DFT results

ScCo$_3$Zn$_9$(001) surface [C2/m] by RPBE → RPBE adsorption energy of OH -0.37 eV, RPBE adsorption energy of Cl -1.28 eV, energy of adsorption of Cl minus that of OH using the Hammer–Hansen–Nørskov revised PBE (RPBE) functional -0.908 eV
L12 Pd$_3$Au(111) surface, slab: large by RPBE → RPBE adsorption energy of OH 0.96 eV, RPBE adsorption energy of OOH 4.11 eV, RPBE adsorption energy difference (OH minus OOH) -3.147 eV
ZrMoSi [Pnma] by RPBE (remark: −1.80 eV on another face) → RPBE adsorption energy of OH -1.227 eV
pyrite-type IrO$_2$(111) surface by RPBE → RPBE adsorption energy of OH 0.33 eV, energy of adsorption of O minus that of OH using the Hammer–Hansen–Nørskov revised PBE (RPBE) functional 1.72 eV
Cu$_3$SbSe$_4$(102) surface [I$\bar{4}$2m] by RPBE → RPBE adsorption energy of OH 0.69 eV, RPBE adsorption energy of OOH 4.13 eV, RPBE adsorption energy difference (OH minus OOH) -3.441 eV
CaCu$_2$O$_3$(110) surface [Pmmn] by RPBE (remark: relaxed again to a c axis 9% longer than its try's) → RPBE adsorption energy of OH 0.34 eV
FeCo6Al5 [Cmmm], (010) surface, slab: large by RPBE → RPBE adsorption energy of OH -0.27 eV
BaMg$_6$Zn$_4$(10$\bar{1}$0) surface [P$\bar{6}$m2] by RPBE → RPBE adsorption energy of OH -1.48 eV, RPBE adsorption energy of Cl -2.48 eV, energy of adsorption of Cl minus that of OH using the Hammer–Hansen–Nørskov revised PBE (RPBE) functional -0.997 eV